First-principles data

crystal & space group & theory & remark & result \\
\hline
Co5InGa4 & R-3m & r2SCAN & - & calculated band gap 0.00 eV \\
Gd$_4$Sc$_2$O$_9$ & C2/m & r2SCAN & - & volume 13.4 Å³/atom \\
LiPdF$_3$ & R3c & r2SCAN & - & volume 11.8 Å³/atom \\
trigonal TmAgTe2 & P-3m1 & HSEsol & 4f levels left out & calculated band gap 1.07 eV \\
MnSeO$_4$ & Cmcm & a study of an altermagnet's splitting in HSE06 (with r²SCAN's k-mesh correction) & - & mean altermagnetic splitting in HSE06 0.012 eV \\
Mg$_3$Cd$_2$S$_5$ & C2 & r²SCANh & - & calculated least direct gap 3.54 eV; density 3.22 g/cm³; energy above competing phases 20 meV/atom \\
RbZnSb & P4/nmm & r2SCAN & - & formation energy -0.45 eV/atom \\
spinel ZnFe$_2$O$_4$ & Fd$\bar{3}$m & r²SCAN+U & - & spin polarisation of a current along its best direction 0.0 %; largest altermagnetic splitting 0.00 eV; mean altermagnetic splitting 0.000 eV; lead of the best altermagnetic order over the best other -14.8 meV per magnetic atom \\